DFT results

Compound; Space group; System; Method; Remark; Result
half-Heusler VFeSb; -; -; LDA; -; calculated Eg 0.28 eV
Mg3SnSe4; I-42m; -; r²SCAN; -; "lattice parameter a 6.175 Å; c lattice constant 12.15 Å; D_calc 3.637 g cm⁻³; average distance from each atom to its closest neighbor 2.621 Å"
NbWMo4; P3m1; -; PBEsol; without LO-TO splitting; highest Γ-point phonon frequency 260 1/cm
CaPbCl4; P4/mmm; -; optB88-vdW; -; calculated Eg 3.39 eV
ScMg3; P63/mmc; -; MACE-MPA-0 (machine-learned potential); -; formation enthalpy -0.03 eV/atom
CoNiAgIr; Pmm2; -; LDA; -; net magnetic moment μ 0.63 μB/atom
In4BiP3; P-43m; -; PET-OMAD-S (machine-learned potential); -; "Hill shear modulus 23.29 GPa; VRH-averaged elastic modulus E 61.06 GPa; highest Gamma-point phonon wavenumber of the calculated cell 289.3 1/cm; E_mix (ref. InP and InBi, both F-43m) 63.02 meV atom⁻¹; ν_VRH 0.311; aggregate compressional wave velocity VP 3.887 km s⁻¹"
YRu2GeSi; I4mm; -; PBEsol; -; "elastic stiffness c44 67.27 GPa; ν_VRH 0.298; aggregate compressional wave velocity VP 5.697 km s⁻¹; aggregate shear-wave velocity VS 3.056 km s⁻¹; θD from elastic constants 397.0 K"
RbZnCdBO3Cl2; R3; -; r²SCAN; -; calculated Eg 3.61 eV
CuNiSi4; R-3m; -; PBEsol; -; lowest zone-center optical phonon frequency (negative if imaginary) 84.98 1/cm
Fe2SnGe; P4/mmm; -; r²SCAN; doubtful; mean Fermi velocity ⟨vF⟩ 2.630 10⁵ m/s
Cs2TiF4Cl2; C2/m; at 3 GPa; HISS; -; atomic volume 20.7 Å^3/atom
Be2Zn5S5Te2; R3m; -; PBEsol; without LO-TO splitting; highest Γ-point phonon frequency 602 1/cm
LaNi2Ga5; Immm; -; r2SCAN+rVV10; -; atomic volume 16.6 Å^3/atom
CaTlSbBr2Cl4; C2; -; PBEsol; -; "lowest zone-center optical phonon frequency (negative if imaginary) 23.71 1/cm; mean high-frequency relative permittivity 3.868; isotropically averaged refractive index n(λ → ∞) 1.967"
OsBi2; Pnnm; -; PBEsol; without LO-TO splitting; highest Γ-point phonon frequency 178 1/cm